{"compound": "ordered Zn₀.₂₅Cd₀.₇₅S", "space_group": "P4̄3m", "method": "r²SCAN", "volume [Å³ per atom]": 23.9}
{"compound": "V₄Mn₅Ti₃Zr₄", "space_group": "I4mm", "method": "PET-OMat-S (machine-learned potential)", "volume [Å³ per atom]": 15.3}